Relaxed structures from a DFT study of interstitial Ag at the 90° Shockley partial in Si (Fd-3m)

They can include metastable forms and reference structures, such as a clean host or a free molecule. Learned potentials proposed many of the starting structures, and made any amorphous part.

The defect in the dipole's cell (AgSi576, charge +1), relaxed in r2SCAN:
577
Lattice="18.8602 -18.9094 0.0129 21.0645 18.9094 -0.0214 0 0 15.3992" pbc="T T T"
Si 19.644 -16.148 0.018
Si 21.832 -15.346 0.019
Si 15.075 -12.992 0.014
Si 21.74 -12.989 0.013
Si 17.297 -12.2 0.016
Si 23.924 -12.16 0.012
Si 10.549 -9.861 0.016
Si 17.261 -9.836 0.012
Si 23.899 -9.819 0.008
Si 19.487 -9.055 0.011
Si 19.512 -6.696 0.011
Si 26.128 -6.698 0.001
Si 8.259 -5.882 0.009
Si 15.069 -5.896 0.005
Si 21.74 -5.912 0.008
Si 28.341 -5.933 0.024
Si 21.831 -3.556 0.009
Si 28.39 -3.586 0.039
Si 15.165 -3.53 0.004
Si 3.682 -2.756 0.019
Si 17.438 -2.757 0.005
Si 24.067 -2.787 0.002
Si 17.732 -0.407 0.013
Si 1.087 0.398 0.029
Si 19.969 0.4 -0.004
Si 20.253 2.749 0.007
Si 34.028 2.713 0.018
Si 7.34 2.791 0.001
Si 13.742 2.895 0.017
Si 22.501 3.548 0.007
Si 15.951 3.605 0.007
Si 36.237 3.554 0.005
Si 16.014 5.94 0.009
Si 22.613 5.906 0.005
Si 29.357 5.855 0.016
Si 31.614 6.646 -0.001
Si 18.224 6.711 0.003
Si 24.856 6.683 0.009
Si 24.891 9.049 0.004
Si 11.644 9.062 -0.01
Si 18.248 9.057 0.005
Si 13.849 9.823 0.024
Si 20.455 9.85 -0.002
Si 27.127 9.83 0.014
Si 20.424 12.205 -0.004
Si 27.103 12.206 0.001
Si 16.025 12.934 -0.01
Si 22.632 12.996 -0.005
Si 22.539 15.355 -0.008
Si 18.112 16.132 -0.011
Si 3.352 -0.397 0.08
Si 7.63 0.429 0.071
Si 29.337 3.449 0.052
Si 13.829 12.156 0.056
Si 30.609 -2.872 0.151
Si 13.346 0.613 0.263
Si 31.181 -0.643 0.662
Si 11.133 0.617 1.255
Si 33.382 -0.599 1.669
Si 11.718 -3.423 1.806
Si 10.577 2.868 1.76
Si 16.331 -16.143 1.943
Si 18.531 -15.342 1.944
Si 18.426 -12.986 1.939
Si 25.025 -12.958 1.923
Si 13.901 -12.252 1.938
Si 20.633 -12.197 1.937
Si 13.893 -9.86 1.93
Si 20.598 -9.841 1.933
Si 27.187 -9.819 1.907
Si 16.133 -9.062 1.939
Si 29.405 -9.096 1.926
Si 9.432 -9.039 1.943
Si 22.806 -9.043 1.935
Si 29.402 -6.776 1.934
Si 16.164 -6.686 1.942
Si 22.831 -6.693 1.933
Si 9.435 -6.634 1.93
Si 18.411 -5.909 1.938
Si 25.048 -5.914 1.927
Si 11.687 -5.822 1.869
Si 25.133 -3.562 1.933
Si 4.835 -3.533 1.948
Si 18.511 -3.545 1.942
Si 33.753 -2.898 1.927
Si 20.761 -2.755 1.934
Si 14.055 -2.701 1.908
Si 21.024 -0.403 1.92
Si 27.576 -0.429 1.92
Si 23.29 0.397 1.887
Si 37.722 0.407 1.918
Si 23.606 2.746 1.923
Si 4.077 2.761 1.934
Si 16.963 2.756 1.937
Si 32.744 3.39 1.934
Si 19.188 3.548 1.934
Si 25.895 3.511 1.948
Si 6.228 3.609 1.905
Si 12.711 3.73 1.921
Si 32.724 5.805 1.922
Si 19.294 5.902 1.929
Si 25.981 5.883 1.929
Si 12.734 6.038 1.931
Si 14.949 6.738 1.934
Si 21.518 6.7 1.929
Si 8.342 6.768 1.862
Si 28.267 9.034 1.937
Si 14.954 9.065 1.945
Si 21.554 9.059 1.927
Si 17.153 9.845 1.93
Si 23.779 9.849 1.926
Si 17.121 12.188 1.929
Si 23.756 12.213 1.923
Si 19.312 12.987 1.922
Si 25.979 13.01 1.926
Si 19.216 15.338 1.915
Si 21.401 16.143 1.916
Si 21.091 18.503 1.927
Si 31.597 -6.017 2.02
Si 27.35 -2.789 1.96
Si 7.058 -2.705 1.956
Si 14.526 -0.373 2.009
Si 4.481 0.415 2
Si 16.742 0.402 1.961
Si 30.396 2.646 2.045
Si 28.246 6.633 1.965
Si 31.58 -3.692 2.091
Si 6.794 -0.338 2.107
Si 29.825 0.32 2.341
Si 11.232 -0.341 3.462
Si 34.269 0.345 3.689
Si 9.468 3.684 3.695
Si 26.089 -9.072 3.839
Si 12.777 -9.03 3.847
Si 12.791 -6.63 3.825
Si 10.658 -2.648 3.753
Si 24.285 -0.408 3.834
Si 36.578 -0.417 3.785
Si 1.109 0.406 3.847
Si 26.499 0.382 3.811
Si 33.995 2.709 3.833
Si 13.683 2.783 3.828
Si 36.218 3.536 3.837
Si 22.624 5.908 3.849
Si 9.45 6.008 3.764
Si 24.908 9.067 3.848
Si 20.415 12.195 3.848
Si 27.147 12.254 3.846
Si 22.621 12.986 3.846
Si 22.522 15.342 3.84
Si 18.113 16.145 3.837
Si 19.651 -16.145 3.869
Si 21.836 -15.341 3.87
Si 15.068 -13.008 3.858
Si 21.736 -12.991 3.862
Si 17.291 -12.212 3.861
Si 23.927 -12.194 3.857
Si 10.548 -9.868 3.863
Si 23.89 -9.852 3.856
Si 17.263 -9.847 3.859
Si 19.488 -9.061 3.858
Si 19.519 -6.701 3.857
Si 26.091 -6.744 3.851
Si 28.306 -6.043 3.853
Si 15.053 -5.87 3.864
Si 21.743 -5.907 3.857
Si 8.323 -5.802 3.864
Si 28.326 -3.735 3.866
Si 21.843 -3.552 3.854
Si 34.821 -3.612 3.88
Si 15.123 -3.493 3.87
Si 8.311 -3.387 3.854
Si 3.657 -2.766 3.864
Si 24.069 -2.762 3.852
Si 17.416 -2.743 3.868
Si 3.339 -0.405 3.87
Si 17.713 -0.394 3.924
Si 13.428 0.426 3.901
Si 19.981 0.398 3.878
Si 20.264 2.749 3.857
Si 26.983 2.706 3.892
Si 7.295 2.893 3.856
Si 22.513 3.545 3.851
Si 15.899 3.554 3.857
Si 29.358 5.825 3.916
Si 15.991 5.905 3.858
Si 31.61 6.637 3.856
Si 18.206 6.688 3.853
Si 24.869 6.693 3.851
Si 11.642 6.773 3.852
Si 18.238 9.038 3.85
Si 11.638 9.093 3.858
Si 13.857 9.813 3.877
Si 20.445 9.839 3.852
Si 27.149 9.862 3.855
Si 13.844 12.135 3.909
Si 16.021 12.955 3.86
Si 30.463 -2.879 4.024
Si 29.321 3.425 3.986
Si 7.704 0.604 4.123
Si 29.902 -0.636 4.554
Si 9.907 0.608 5.124
Si 27.69 -0.621 5.538
Si 10.444 2.852 5.628
Si 11.708 -3.434 5.739
Si 33.42 -0.434 5.713
Si 37.703 0.397 5.706
Si 8.357 6.748 5.714
Si 21.108 18.51 5.743
Si 16.304 -16.154 5.787
Si 18.512 -15.355 5.792
Si 18.415 -12.997 5.789
Si 25.023 -12.944 5.796
Si 13.943 -12.204 5.783
Si 20.623 -12.207 5.788
Si 20.587 -9.852 5.786
Si 13.916 -9.829 5.77
Si 27.194 -9.829 5.76
Si 22.795 -9.061 5.78
Si 29.399 -9.066 5.793
Si 9.43 -9.045 5.789
Si 16.151 -9.047 5.781
Si 16.179 -6.68 5.778
Si 22.814 -6.716 5.782
Si 29.397 -6.744 5.801
Si 9.434 -6.644 5.785
Si 31.602 -6.007 5.841
Si 18.424 -5.906 5.781
Si 25.024 -5.947 5.776
Si 11.68 -5.831 5.763
Si 4.82 -3.551 5.779
Si 25.083 -3.613 5.78
Si 18.528 -3.547 5.78
Si 27.292 -2.903 5.771
Si 20.777 -2.752 5.781
Si 33.705 -2.796 5.782
Si 7.028 -2.708 5.77
Si 14.015 -2.695 5.819
Si 21.054 -0.402 5.793
Si 4.321 0.409 5.821
Si 16.582 0.408 5.848
Si 23.29 0.406 5.777
Si 16.95 2.749 5.785
Si 4.081 2.773 5.783
Si 23.594 2.755 5.783
Si 19.184 3.54 5.779
Si 25.866 3.536 5.79
Si 32.862 3.511 5.787
Si 6.237 3.631 5.8
Si 12.657 3.584 5.754
Si 12.702 5.929 5.762
Si 19.292 5.899 5.777
Si 25.97 5.9 5.782
Si 32.787 5.884 5.775
Si 14.915 6.693 5.783
Si 21.519 6.691 5.775
Si 28.226 6.669 5.809
Si 14.938 9.032 5.797
Si 21.554 9.051 5.774
Si 28.258 9.053 5.786
Si 17.144 9.816 5.775
Si 23.778 9.838 5.774
Si 17.123 12.157 5.771
Si 23.751 12.202 5.768
Si 19.307 12.987 5.77
Si 25.972 12.995 5.769
Si 19.219 15.344 5.765
Si 21.406 16.147 5.766
Si 31.582 -3.685 5.893
Si 6.529 -0.374 5.883
Si 14.261 -0.333 5.948
Si 30.639 2.68 5.888
Si 31.239 0.374 6.17
Si 9.813 -0.373 7.309
Si 26.762 0.337 7.54
Si 10.408 -2.68 7.596
Si 24.443 -0.411 7.639
Si 34.521 0.371 7.601
Si 9.464 3.676 7.587
Si 9.441 5.998 7.641
Si 19.644 -16.149 7.717
Si 21.831 -15.347 7.718
Si 15.074 -12.994 7.713
Si 21.739 -12.99 7.713
Si 17.295 -12.2 7.716
Si 23.924 -12.161 7.712
Si 10.55 -9.862 7.716
Si 17.263 -9.836 7.712
Si 23.898 -9.82 7.708
Si 12.786 -9.05 7.697
Si 19.488 -9.052 7.711
Si 26.106 -9.04 7.685
Si 12.814 -6.665 7.674
Si 19.517 -6.692 7.711
Si 26.126 -6.701 7.7
Si 8.259 -5.882 7.709
Si 15.069 -5.895 7.705
Si 21.745 -5.903 7.708
Si 28.339 -5.935 7.722
Si 28.383 -3.59 7.73
Si 34.813 -3.636 7.68
Si 8.185 -3.509 7.698
Si 15.165 -3.53 7.704
Si 21.848 -3.544 7.709
Si 3.682 -2.756 7.718
Si 17.439 -2.756 7.705
Si 24.082 -2.753 7.701
Si 17.733 -0.407 7.714
Si 36.73 -0.412 7.661
Si 1.088 0.398 7.728
Si 19.971 0.399 7.697
Si 20.255 2.748 7.707
Si 27.023 2.697 7.67
Si 34.021 2.706 7.712
Si 7.34 2.791 7.701
Si 13.741 2.895 7.716
Si 29.331 3.438 7.739
Si 22.504 3.547 7.707
Si 15.95 3.606 7.707
Si 36.23 3.551 7.703
Si 29.363 5.834 7.718
Si 16.014 5.94 7.709
Si 22.615 5.905 7.704
Si 31.61 6.647 7.698
Si 11.645 6.739 7.682
Si 18.224 6.711 7.703
Si 24.858 6.683 7.708
Si 24.891 9.05 7.704
Si 11.643 9.061 7.689
Si 18.248 9.057 7.703
Si 13.85 9.819 7.722
Si 20.455 9.85 7.698
Si 27.127 9.831 7.712
Si 20.424 12.205 7.695
Si 27.103 12.207 7.7
Si 16.022 12.938 7.686
Si 22.631 12.997 7.694
Si 22.539 15.355 7.691
Si 18.108 16.133 7.687
Si 30.597 -2.859 7.848
Si 3.352 -0.397 7.779
Si 7.63 0.428 7.771
Si 13.83 12.15 7.752
Si 13.345 0.614 7.963
Si 31.142 -0.616 8.346
Si 11.132 0.617 8.955
Si 33.342 -0.611 9.357
Si 11.718 -3.423 9.505
Si 10.577 2.868 9.46
Si 16.33 -16.145 9.639
Si 18.53 -15.343 9.643
Si 18.426 -12.986 9.637
Si 25.024 -12.959 9.622
Si 13.9 -12.252 9.636
Si 20.633 -12.197 9.636
Si 13.894 -9.86 9.629
Si 20.598 -9.841 9.632
Si 27.186 -9.821 9.606
Si 16.134 -9.061 9.639
Si 29.404 -9.099 9.625
Si 9.431 -9.038 9.641
Si 22.806 -9.042 9.634
Si 29.401 -6.779 9.631
Si 16.166 -6.685 9.641
Si 22.833 -6.692 9.632
Si 9.435 -6.634 9.629
Si 18.413 -5.907 9.637
Si 25.048 -5.911 9.625
Si 11.687 -5.822 9.568
Si 25.138 -3.559 9.625
Si 4.835 -3.534 9.648
Si 18.515 -3.544 9.64
Si 33.752 -2.901 9.623
Si 20.766 -2.752 9.63
Si 14.054 -2.7 9.607
Si 21.04 -0.4 9.614
Si 27.604 -0.429 9.576
Si 23.312 0.393 9.562
Si 37.719 0.405 9.608
Si 23.616 2.742 9.619
Si 4.077 2.761 9.633
Si 16.963 2.756 9.636
Si 32.738 3.389 9.627
Si 19.188 3.548 9.633
Si 25.909 3.498 9.614
Si 6.228 3.608 9.604
Si 12.71 3.731 9.621
Si 32.724 5.804 9.618
Si 19.294 5.903 9.629
Si 25.986 5.874 9.621
Si 12.734 6.038 9.63
Si 14.949 6.738 9.634
Si 21.518 6.7 9.627
Si 8.342 6.766 9.562
Si 28.267 9.034 9.635
Si 14.954 9.064 9.644
Si 21.554 9.059 9.626
Si 17.153 9.845 9.628
Si 23.779 9.849 9.625
Si 17.121 12.187 9.623
Si 23.756 12.213 9.623
Si 19.311 12.987 9.62
Si 25.979 13.01 9.625
Si 19.216 15.337 9.611
Si 21.4 16.143 9.614
Si 21.089 18.502 9.623
Si 31.596 -6.025 9.713
Si 27.353 -2.786 9.655
Si 7.058 -2.705 9.656
Si 14.524 -0.372 9.708
Si 4.482 0.415 9.7
Si 16.741 0.402 9.659
Si 30.388 2.652 9.718
Si 28.248 6.635 9.654
Si 31.583 -3.703 9.77
Si 6.794 -0.339 9.806
Si 29.801 0.347 9.98
Si 11.232 -0.341 11.162
Si 34.273 0.338 11.361
Si 9.468 3.684 11.395
Si 26.089 -9.072 11.538
Si 12.777 -9.029 11.545
Si 26.091 -6.745 11.548
Si 12.791 -6.63 11.524
Si 24.073 -2.76 11.546
Si 10.658 -2.648 11.453
Si 24.29 -0.406 11.52
Si 36.583 -0.419 11.478
Si 1.107 0.406 11.544
Si 26.504 0.391 11.461
Si 33.996 2.704 11.522
Si 13.683 2.783 11.527
Si 22.515 3.544 11.542
Si 36.219 3.535 11.534
Si 22.624 5.907 11.546
Si 9.45 6.008 11.464
Si 24.87 6.688 11.541
Si 18.237 9.039 11.549
Si 24.909 9.064 11.545
Si 20.415 12.194 11.546
Si 27.146 12.255 11.545
Si 22.621 12.986 11.545
Si 22.521 15.342 11.539
Si 18.115 16.143 11.535
Si 19.651 -16.145 11.568
Si 21.835 -15.341 11.569
Si 15.068 -13.008 11.556
Si 21.735 -12.991 11.562
Si 17.292 -12.212 11.56
Si 23.927 -12.194 11.557
Si 10.549 -9.867 11.561
Si 23.89 -9.852 11.555
Si 17.263 -9.847 11.558
Si 19.489 -9.06 11.557
Si 19.52 -6.701 11.556
Si 28.306 -6.045 11.552
Si 15.053 -5.869 11.563
Si 21.744 -5.906 11.555
Si 8.322 -5.802 11.563
Si 28.329 -3.738 11.558
Si 21.846 -3.551 11.551
Si 34.827 -3.62 11.569
Si 15.123 -3.492 11.569
Si 8.31 -3.387 11.553
Si 3.657 -2.766 11.563
Si 17.416 -2.743 11.565
Si 3.338 -0.405 11.569
Si 17.713 -0.393 11.62
Si 13.428 0.426 11.601
Si 19.981 0.398 11.567
Si 20.265 2.749 11.554
Si 26.986 2.712 11.576
Si 7.295 2.893 11.556
Si 15.899 3.554 11.557
Si 29.357 5.833 11.607
Si 15.991 5.906 11.559
Si 31.611 6.639 11.55
Si 18.206 6.689 11.552
Si 11.642 6.773 11.552
Si 11.638 9.093 11.558
Si 13.857 9.813 11.576
Si 20.444 9.839 11.551
Si 27.149 9.862 11.552
Si 13.844 12.134 11.605
Si 16.023 12.948 11.558
Si 30.472 -2.897 11.702
Si 29.323 3.436 11.66
Si 7.704 0.603 11.823
Si 29.937 -0.64 12.156
Si 9.907 0.608 12.824
Si 27.682 -0.632 13.181
Si 10.444 2.852 13.328
Si 11.708 -3.433 13.438
Si 33.505 -0.459 13.411
Si 37.706 0.397 13.401
Si 8.357 6.749 13.414
Si 21.11 18.51 13.441
Si 16.305 -16.154 13.485
Si 18.513 -15.355 13.491
Si 18.415 -12.996 13.489
Si 25.024 -12.943 13.495
Si 13.947 -12.202 13.482
Si 20.624 -12.207 13.488
Si 20.588 -9.851 13.485
Si 13.916 -9.827 13.469
Si 27.195 -9.828 13.459
Si 22.796 -9.06 13.479
Si 29.4 -9.065 13.494
Si 9.43 -9.045 13.488
Si 16.152 -9.046 13.481
Si 16.178 -6.68 13.477
Si 22.816 -6.714 13.481
Si 29.399 -6.742 13.501
Si 9.434 -6.644 13.485
Si 31.606 -6.006 13.539
Si 18.423 -5.907 13.48
Si 25.028 -5.945 13.474
Si 11.681 -5.831 13.462
Si 4.819 -3.551 13.479
Si 25.088 -3.609 13.474
Si 18.525 -3.548 13.478
Si 27.305 -2.91 13.475
Si 20.774 -2.754 13.476
Si 33.72 -2.821 13.48
Si 7.028 -2.708 13.47
Si 14.015 -2.695 13.518
Si 21.042 -0.404 13.485
Si 4.32 0.409 13.521
Si 16.583 0.408 13.545
Si 23.274 0.411 13.451
Si 16.951 2.75 13.484
Si 30.658 2.702 13.548
Si 4.081 2.773 13.482
Si 23.588 2.759 13.479
Si 19.185 3.541 13.476
Si 25.86 3.538 13.471
Si 32.887 3.52 13.485
Si 6.237 3.631 13.5
Si 12.657 3.584 13.454
Si 12.702 5.929 13.462
Si 19.293 5.899 13.476
Si 25.966 5.903 13.479
Si 32.789 5.891 13.472
Si 14.914 6.695 13.484
Si 21.52 6.69 13.473
Si 28.223 6.67 13.499
Si 14.937 9.034 13.498
Si 21.554 9.051 13.473
Si 28.257 9.056 13.485
Si 17.144 9.815 13.476
Si 23.779 9.836 13.472
Si 17.124 12.156 13.471
Si 23.751 12.201 13.467
Si 19.308 12.986 13.47
Si 25.972 12.994 13.469
Si 19.22 15.343 13.463
Si 21.407 16.147 13.465
Si 31.584 -3.683 13.585
Si 6.528 -0.374 13.582
Si 14.261 -0.333 13.647
Si 31.324 0.361 13.755
Si 9.813 -0.373 15.008
Ag 29.093 0.677 14.967
Si 10.408 -2.681 15.296
Si 24.339 -0.444 15.34
Si 26.615 0.343 15.298
Si 34.547 0.383 15.309
Si 9.464 3.676 15.287
Si 9.441 5.999 15.341
Si 12.786 -9.051 15.397
Si 26.107 -9.038 15.385
Si 12.813 -6.666 15.374
Si 34.818 -3.641 15.388
Si 8.185 -3.509 15.397
Si 36.749 -0.412 15.365
Si 26.969 2.72 15.386
Si 11.645 6.74 15.382
